Computed values

## a free-standing (011) film of 8 cation layers cut from polar orthorhombic (Pca21) ZrO2, polar axis c, at +3% biaxial strain, bare, faces named by its polarization as cut
r²SCAN+rVV10 results
remark: not checked against measurements
in-plane stress along the cell's 5.43 Å edge (of the equally strained bulk crystal, positive if tensile): 9.44 GPa
in-plane stress perpendicular to the cell's 5.43 Å edge (of the equally strained bulk crystal, positive if tensile): 8.46 GPa
in-plane shear stress magnitude along the cell's 5.43 Å edge (of the equally strained bulk crystal): 0.01 GPa